Simulation summary

With ωB97M-V//ωB97X-D3(BJ), we obtain for gaseous CoCl2 (name: cobalt dichloride) a Co 3d weight in the hole orbital created by vertical ionization of 71 %, a Co 4s weight in the hole orbital created by vertical ionization of 20 %, a Cl 3p weight in the hole orbital created by vertical ionization of 9 % and an RMS radius of the vertically ionized orbital of 1.1 Å.
With HSE06 on r2SCAN geometries, we obtain for an O atom (bonded to 4 Zn; 2.87 Å from the defect) at interstitial H (charge +1; as a hydroxyl; nearest metals Zn at 2.3 Å, Zn at 2.4 Å, Zn at 2.5 Å, Zn at 2.6 Å and Zn at 2.7 Å) in a-In-Zn-O (cation ratio In:Zn = 1:3) (remark: such values missed their lab check; a learned potential made the glass) a NQCC C_Q for ¹⁷O of 1.49 MHz.
With rev-vdW-DF2, we obtain for the surface reaction CCHC(O)CCHC_ads → CCHC(C)O_ads + CHC_ads over Mo(110) (remark: this method missed its lab check) a forward activation barrier from the adsorbed reactant of 0.64 eV.
With HSE06 (partly with r2SCAN force constants) + T-matrix and Boltzmann transport, we obtain for a Si_i center in C [Fd-3m] (charge q = 0, 2S = 2) (remark: the same calculation in r2SCAN missed its lab check; leaves out scattering by the defect's spin or reorientation; from a small supercell, whose images affect the defect strongly) a k_L (300 K, defect conc. 1e17 cm⁻³) of 2590 W m-1 K-1, a lattice thermal conductivity at 300 K for a defect concentration of 1 × 10¹⁸ cm⁻³ of 2380 W m-1 K-1, a phonon contribution to the thermal conductivity at 300 K with 1 × 10¹⁹ defects per cm³ of 1540 W m-1 K-1 and a lattice contribution to the thermal conductivity at 300 K with 1 × 10²⁰ defects per cm³ of 617 W m-1 K-1.
Calculations on the planar-constrained layered hexagonal phase of AlN with 2.08% of the cations replaced by Zn and 2.08% of the anions by O (fully relaxed, single Al47ZnN47O SQS) with r2SCAN+rVV10 yield an effective coordination number around O of 4.0 and a mean bond distance of O to its bonded neighbours of 1.960 Å.
With harmonic transition-state theory on RPBE//rev-vdW-DF2, we obtain for splitting of chemisorbed CNH2 into adsorbed CNH and a hydrogen adatom on Si-terminated MoSi2(112) with the tetragonal structure a decadic logarithm of the forward rate coefficient in s⁻¹ at 200 °C of 1.9, a decadic logarithm of the forward rate coefficient in s⁻¹ at 300 °C of 3.8, a decadic logarithm of the forward rate coefficient in s⁻¹ at 400 °C of 5.2 and a log10 of the backward rate constant in site⁻¹ s⁻¹ at 300 °C and unit coverages of 3.8.
With r²SCAN, we obtain for shear displacement of 1/2[110] across the (001) slip plane in ZrN [Fm-3m] a modulus of the Burgers vector for this slip of 3.243 Å.
With r²SCAN, we obtain for a Ru_Al center in α-Al2O3 (total magnetic moment 2 μB for q = +1 and 1 μB for q = 0) (remark: such barriers missed their lab check, and real ones can be far lower) a ΔE_b for h⁺ capture (Marcus), initial charge state 0 of 0.37 eV.
With RPBE//rev-vdW-DF2, we obtain for adsorbed CH3CCH2 on Si-terminated tetragonal WSi2(112) (remark: the same calculation in rev-vdW-DF2 missed its lab check) a ΔE_f [CH4(g)/H2(g) reference] of 2.86 eV.
With rev-vdW-DF2, we obtain for the adsorbed Ta(HBr)(NH2) species on the N-terminated (10-11) facet of ε-phase TaN an intramolecular N–H bond length of the adsorbed species of 1.02 Å.
Calculations on gaseous Ru(OH)3⁺ (triplet, cation of: trihydroxoruthenium) with PBE0-D3(BJ)//ωB97X-D3(BJ) (remark: the singlet is spin-contaminated, so the true gap is probably about twice this) yield a relative electronic energy of the singlet (triplet = 0) of 0.29 eV.
Calculations on an isolated pair of neutral Nb and Pt atoms (lowest electronic state found, relative to the separate atoms) with scalar-relativistic MP2 (remark: not checked against measurements) yield a pair potential V(r) at r = 0.35 Å of 10719.6 eV, a pair potential V(r) at r = 0.7 Å of 1136.6 eV, a pair potential V(r) at r = 0.8 Å of 671.3 eV, a pair potential V(r) at r = 0.9 Å of 399.0 eV and a pair potential V(r) at r = 1 Å of 240.1 eV.
Calculations on CHC_ad on the Al3Sc(111) facet terminated by both Al and Sc and already bearing N adatoms at an areal density of 13.8 nm⁻² (surface cell area 1.16 nm²) with rev-vdW-DF2 (remark: the surface itself rearranges; the layer rearranges into a lower form than its reference; the layer is metastable) yield a shortest adsorbate-to-substrate C–Al bond distance of 2.01 Å, a shortest adsorbate-to-substrate C–Sc bond distance of 2.71 Å, a length of the C–C bond in the adsorbed state of 1.23 Å and an intramolecular C–H bond length of the adsorbed species of 1.08 Å.
With r2SCAN+rVV10, we obtain for an MFM capacitor at 0 V (ferroelectric: tetragonal P4mm PbTiO3 (001), both electrodes: Pt (001)) (17 cation planes thick, ending in PbO, fcc Pt strained to fit the film, single domain, with Ba in place of all the outermost cations at its top interface, polarized away from the top interface, at the interface that the polarization points toward) (remark: not checked against measurements; an interface reacted) a film–electrode spacing, measured from the outermost cations to the first electrode plane of 2.68 Å, a vertical buckling in the electrode's terminating layer at the interface of 0.04 Å, a σ_Bader (electrode half next to the interface) of -2.04 e/nm², a mean O Bader charge (outermost O sites of the film) of -1.16 e and a maximum height of the film's O atoms above its outermost cation plane of -0.44 Å.
Calculations on an isolated neutral Y–Cs atom pair (lowest potential curve found, separated-atom asymptote set to zero) with scalar-relativistic CCSD(T) (remark: not checked against measurements; less sure, as one determinant describes the pair poorly) yield a pair potential V(r) at r = 2.4 Å of 2.472 eV, a pair potential V(r) at r = 2.6 Å of 1.231 eV and a pair potential V(r) at r = 2.8 Å of 0.588 eV.
With harmonic transition-state theory on RPBE//rev-vdW-DF2, we obtain for formation of cyclo[C(CHCH2)CHCHCHCH]* and H* from cyclo[C(CHCH3)CHCHCHCH]* on the Ru(0001) facet a decadic logarithm of the forward rate coefficient in s⁻¹ at 200 °C of 6.5, a decadic logarithm of the forward rate coefficient in s⁻¹ at 300 °C of 7.6, a decadic logarithm of the forward rate coefficient in s⁻¹ at 400 °C of 8.4, a log10 of the backward rate constant in site⁻¹ s⁻¹ at 300 °C and unit coverages of 5.3 and a log₁₀ of the surface reaction probability per collision from the gas phase at 300 °C of 0.0.
With HSE06-D3(BJ)//r2SCAN+rVV10, we obtain for the reaction Si-H* + HfBr4 → Si-HfBr3* + HBr (ligand exchange on a hydrogen-ended surface) on Si(100) (2×1) surface with two H per dimer, one on each dimer atom (1.18 nm² surface cell) (remark: not checked against measurements) a barrier height referenced to the adsorbed state of 1.62 eV, an E_TS relative to separated reactants of 0.85 eV, a reverse barrier height with respect to the products in their adsorbed state of 0.24 eV and an overall activation energy, largest rise from any state to a later one, with desorption included of 1.82 eV.
Calculations on an O atom (in C4H10O3P; bonded to P, and to Zr of the surface) of reacted BuPO3H2 (split into C4H10O3P (on Zr) and H (on O)) on hydroxylated monoclinic ZrO2(-111) surface (4.5 bridging OH/nm²) (adsorbed at a surface density of 0.75 × 10¹⁴ per cm²) with PBEsol ΔSCF on r2SCAN+rVV10 geometries (remark: its lab check passed, but had no case like this; other products may be lower) yield an O 1s binding energy (referenced to the vacuum level of the adsorbate-free surface, calibrated to one measured line) of 536.04 eV and an O 1s relative binding energy (substrate line set to zero) of 1.21 eV.
With rev-vdW-DF2, we obtain for Rh(CH2CHCH2)3* dissociation to Rh(CH2CHCH2)2(CH2CHCH)* + H* on H/Rh(111) with an initial coverage of 12.7 H atoms/nm² (surface cell area 1.57 nm²) a C–H distance in the transition state, breaking bond of 1.46 Å, a ν‡ (magnitude of the imaginary frequency, fixed slab) of 413 cm^-1, a net charge on the adsorbate at the saddle point (Bader partitioning) of 0.21 e and a zero-point vibrational energy correction to the forward reaction barrier of -0.15 eV.
With r2SCAN+rVV10, we obtain for polar orthorhombic (Pca21) ZrO2 with Zn on 3.12% of the cation sites and compensating vacancies on 1.56% of the O sites ((001) film, 0% biaxial strain, Zr31ZnO63 SQS cell, single domain, axis 1 = long axis, axis 3 ∥ P (fluorite reference)) (remark: not checked against measurements) an e33 piezoelectric coefficient of -1.51 C m⁻², an e31 piezoelectric coefficient of -1.61 C m⁻², an e32 piezoelectric coefficient of -1.93 C m⁻², an e15 piezoelectric coefficient of -0.22 C m⁻² and an e24 piezoelectric coefficient of 0.68 C m⁻².
With r²SCAN, we obtain for am-Ru72B28 (no spin polarization, coordination shell cut off at Σr_cov + 0.45 Å) (remark: a learned potential made the glass) a ⟨d(B–B)⟩ of 1.85 Å, a mean bond length between neighboring boron and ruthenium atoms of 2.25 Å and a ⟨d(Ru–Ru)⟩ of 2.78 Å.
With HSE, we obtain for a nearest-neighbor Al_Hf–N_O pair in polar orthorhombic HfO2 [Pca21] (global-minimum configuration found for each charge state) (remark: not checked against measurements) a relaxation volume in charge state +3 with the Fermi level at the valence band maximum of 2.7 Å³ and an Ω_rel for q = +3 with E_F at the conduction-band minimum of 6.9 Å³.
Calculations on the etch step *Cu + *Br → CuBr(g) (the Cu is an adatom, and takes Br from the terrace) on Cu(111) with 1.1 Br per nm² on its terrace (0.88 nm² cell) with transition-state theory on RPBE//r2SCAN+rVV10 (remark: not checked against measurements; the products lie above the transition state) yield a log10 k for crossing the barrier at 25 °C (k in s⁻¹) of 10.8, a log10 k for crossing the barrier at 250 °C (k in s⁻¹) of 11.5 and a log10 k for crossing the barrier at 600 °C (k in s⁻¹) of 11.8.
Calculations on a Si-centred dangling bond with mixed Si₂Ge back-bonding in HfO2/SiO2/Si0.5Ge0.5(001) strained to Si (0.6 Å into the Si0.5Ge0.5 from interface 4, the lower (001) face of Si0.5Ge0.5 against SiO2, Fermi level at the VBM of Si0.5Ge0.5, against H2 molecules) with r²SCAN (remark: one site in one model; not checked against measurements) yield a formation energy of the defect in charge state 0 relative to the same site passivated by hydrogen of 0.99 eV and a formation energy of the defect in charge state -1 relative to the same site passivated by hydrogen of 1.07 eV.
With B2GP-PLYP-D3(BJ)//ωB97X-D3(BJ), we obtain for the InFCl⁺ + H + 2e⁻ channel in electron ionization of gaseous InHFCl (remark: not checked against measurements) a thermochemical threshold at 0 K of 11.32 eV.
With r²SCAN, we obtain for a Zn atom (neighbours O at 1.83, 1.85 and 1.99 Å; nearest metal Ga at 2.75 Å; 2.39 Å from the defect) at an O vacancy (charge +2; the missing O was bonded to 1 Ga and 2 Zn; nearest metals Zn at 2.4 Å, Zn at 2.5 Å, Ga at 3.0 Å, Zn at 3.6 Å and Zn at 3.6 Å) in a-InGaZnO (In:Ga:Zn = 1:1:2) (remark: not checked against measurements; a learned potential made the glass; without the cell's charged background, about 0.2 eV higher per unit of positive charge; with the core hole its sign may differ) a ΔE_B(Zn 1s, initial state) with respect to the pristine-film Zn average of 1.05 eV and a defect-induced initial-state shift in the Zn 1s binding energy of the same atom of 1.46 eV.
Calculations on an O atom (bonded to 4 Zn; 3.02 Å from the defect) at an O vacancy holding one H (charge +1; as H on metal; the missing O was bonded to 4 Zn; nearest metals Zn at 2.0 Å, Zn at 2.0 Å, Zn at 2.0 Å, Zn at 3.0 Å and Zn at 3.4 Å) in a-InGaZnO (In:Ga:Zn = 1:1:4) with r²SCAN (remark: not checked against measurements; a learned potential made the glass; without the cell's charged background, about 0.2 eV higher per unit of positive charge; with the core hole its sign may differ) yield a ΔE_B(O 1s, initial state) with respect to the pristine-film O average of 0.20 eV and a defect-induced initial-state shift in the O 1s binding energy of the same atom of 0.09 eV.
With HSE06+D3(BJ), we obtain for a near-interfacial O-DB (backed by 2 Hf, H added) in the amorphous HfO2/1L-WSe2 stack (1.5 angstroms inside the HfO2 (amorphous) from interface 1) (remark: one site in one model; a lower structure may be missing; not checked against measurements) a binding energy (positive if bound) relative to a free H atom (Fermi level at the VBM of monolayer WSe2) of 3.99 eV, a binding energy (positive if bound) relative to a free H atom (Fermi level at mid-gap of monolayer WSe2) of 3.11 eV and a binding energy (positive if bound) relative to a free H atom (Fermi level at the CBM of monolayer WSe2) of 2.24 eV.
Calculations on N on O's site next to Si on In's site in bixbyite In2O3 [Ia-3] (charge 0, on the In site with 6 O at 2.13 to 2.23 Å) with r²SCAN yield a mean Bader charge per atom for 3 O atoms lying 3.6 Å from the defect center of -1.29 e, a mean Bader charge per atom for 2 O atoms lying 3.7 Å from the defect center of -1.28 e, a Q_In (Bader, single atom at r = 3.8 Å from the defect centre) of 1.91 e, a Q_In (Bader, single atom at r = 3.9 Å from the defect centre) of 1.91 e, a Q_O (Bader, single atom at r = 4.2 Å from the defect centre) of -1.27 e and a Q_O (Bader, single atom at r = 4.8 Å from the defect centre) of -1.27 e.
Calculations on gaseous WF5(NHMe) (name: pentafluoro(methylamido)tungsten) with r2SCAN-D4//ωB97X-D3(BJ) (remark: not checked against measurements) yield a vertical ionization potential of 10.41 eV, an electron affinity (vertical) of 1.69 eV, an adiabatic electron affinity EA_ad of 2.19 eV and a vertical electron detachment energy of the anion of 2.63 eV.
With HSE, we obtain for an O vacancy with added N near the interface of amorphous HfO2 on amorphous InGaZn4O7 (1.0 Å into the amorphous HfO2 from interface 1) (remark: one site in one model; the defect moves or rebonds away from this site; a lower structure may be missing; not checked against measurements) a detachment energy of nitrogen as a free atom when the Fermi level lies at the conduction band edge of amorphous InGaZn4O7 of 2.55 eV.
With DD-RSH-CAM, we obtain for a Ru_i center in tetragonal BaTiO3 [P4mm] (remark: the perfect host is probably unstable at 0 K) a nearest-neighbour distance d_NN of Ru (neighbour: O), charge +4 of 1.88 Å, a nearest-neighbour distance d_NN of Ru (neighbour: O), charge +3 of 1.92 Å, a nearest-neighbour distance d_NN of Ru (neighbour: O), charge +2 of 2.01 Å, a nearest-neighbour distance d_NN of Ru (neighbour: O), charge +1 of 2.08 Å and a nearest-neighbour distance d_NN of Ru (neighbour: O), charge 0 of 2.09 Å.